When HfSe₂Te₂V (space group P2/m) is calculated with HSE06+D3(BJ), the volume per atom is 23.5 Å³/atom.
We ran GGA-PBEsol on ordered Mg₀.₄Cd₀.₄Hg₀.₂Te (space group R3m) (at 1.5 GPa) and found that its minimum optical phonon frequency ω_min at the Γ point (imaginary modes negative) is 16.47 cm⁻¹.
When AlAs₃Ga₂ (space group P3m1) (at 4 GPa) is calculated with GFN1-xTB (tight binding), the volume per atom is 21.9 Å³/atom.
When CuPt-ordered Ga2AsP (space group R3m) is calculated with PET-OMat-S (machine-learned potential), the directionally averaged lattice thermal conductivity κ_L at 300 K is 30.30 W m⁻¹ K⁻¹, the lattice contribution to the thermal conductivity normal to the c axis at 300 K is 31.02 W m⁻¹ K⁻¹, the c-axis lattice thermal conductivity at 300 K is 28.87 W m⁻¹ K⁻¹ and the Tr(κ_L)/3 at 300 K with zero isotopic mass variance is 31.01 W m⁻¹ K⁻¹. In experiments on GaP0.5As0.5 (alloy, F-43m), the thermal conductivity is 0.14 W/(cm K) (polycrystal, 273 K, Te-, Se- or Si-doped, n = 2-4e18 cm-3).
We ran LDA on AlCaMgPt₂ (space group I4̄m2) (remark: doubtful: it includes the strain energy of another functional's geometry) and found that its formation energy per atom is -0.87 eV atom⁻¹.
We ran rVV10 on MnSe₂ (space group P3̄m1) (in the MnS₂ lattice) and found that its magnetization M is 0.84 Bohr magnetons per atom. In experiments on MnSe2 (P-3m1), the saturation moment per atom is 1.3 μB (monolayer, film, approximate, MBE-grown on GaSe-seeded GaAs).
We ran SevenNet-l3i5+D3(BJ) (machine-learned potential) on FI₂KSn (space group P2₁/m) ((001) biaxial strain, ε = -3%) and found that its volume per atom is 31.3 Å³/atom.
When PtRhB2 (space group I-4m2) (at 3 GPa) is calculated with r²SCAN, the electronic DOS in a window of about ±0.2 eV centered on the Fermi energy is 0.448 states/eV per atom and the average band velocity magnitude at E_F is 5.048 10⁵ m/s.
We ran GGA-PBEsol on CrN (space group P6₃mc) and found that its minimum optical phonon frequency ω_min at the Γ point (imaginary modes negative) is -43.80 cm⁻¹.
When scheelite-type LuVO4 (space group I41/a) (+2.4% biaxial strain in the (110) plane) is calculated with GGA-PBEsol, the static ε_r is 18.2.
We ran GGA-PBEsol on Mn2Co4In5Ga (space group I4/mmm) and found that its incompressibility is 127 GPa.
When Cs2BrClF4 (space group P2/m) is calculated with GGA-PBEsol, the volume per atom is 26.8 Å³/atom.